## TlCuO [P4/nmm]
r2SCAN+rVV10 results
total magnetic moment per atom: 0.00 μ_B/atom

## CsBH4S4 [Cc]
DFT (r2SCAN) results
total magnetic moment per atom: 0.00 μ_B/atom

## KCaFe4As4 [P4/mmm]
r2SCAN+rVV10 results
total magnetic moment per atom: 0.00 μ_B/atom

## NdThRu3Si3 [P4/nmm]
DFT (r2SCAN) results
remark: 4f moments left out
total magnetic moment per atom: 0.00 μ_B/atom